Calculated properties

EAM (force field) gives NiAgCu2 (P-3m1) a shear modulus (Hill average) of 29.90 GPa, a Young's modulus (Hill average) of 82.60 GPa, an elastic constant C11 of 147.6 GPa, an elastic constant C12 of 101.0 GPa, an elastic constant C13 of 83.43 GPa and an elastic constant C33 of 220.3 GPa.